Simulation summary

Within GGA-PBE, Pb2ZrSnO6 [Pmm2] (-0.75% uniaxial strain along [100]) (remark: doubtful) is found to have a hole mass (harmonic mean over directions) of 1.315 m_e.
Within GGA-PBE, Rb2PdAgF6 [I4/mmm] (-1% uniaxial strain along [001]) is found to have a computed band gap of 0.0 eV.